Task: estimate the r2SCAN+rVV10 result for the reaction O-Cu(acac)* + H2O → O-Cu(OH)* + Hacac (co-reactant's ligand exchange; following O-H* + Cu(acac)2 → O-Cu(acac)* + Hacac; the grafted Cu is bonded to one O of the surface) on silanol-terminated SiO2(101) in the α-cristobalite structure, αOH = 4.9 OH/nm² (single silanols only) (1.63 nm² cell) (remark: the saddle may be that of another motion).
Answer: ΔE_ZPE of the intrinsic activation barrier (adsorbed state → TS) -0.05 eV and zero-point energy correction to the transition-state energy relative to the separated reactants 0.08 eV